First-principles data

formula  system  functional  transition-state interatomic distance of the Se–In bond made in the reaction [Å]  transition-state interatomic distance of the H–P bond made in the reaction [Å]  R(Se-H) in the transition-state geometry, bond broken [Å]  lower limit of the transition-state imaginary frequency [1/cm]
bare InP(110) surface  reaction H2Se(g) → SeH* + H* (dissociative adsorption; SeH goes to the In atom and H to the P atom) at two bonded surface atoms (bare In and bare P), 1.47 nm² cell  r²SCAN+rVV10  2.73  1.69  1.85  711